First-principles data

PBEsol on HSE06 geometries run on AlN, Na substituting for Al, charge +1, spin 3/2, about C3v symmetry, nucleus: Al with 4 N at 1.87 to 1.91 Å, 1.91 Å from the atom with the most spin, mean of 3 alike (remark: the isotropic part lacks core polarization) finished: ²⁷Al isotropic hyperfine coupling constant = -6.27 MHz, ²⁷Al anisotropic hyperfine constant b (A∥ = a + 2b) = 0.32 MHz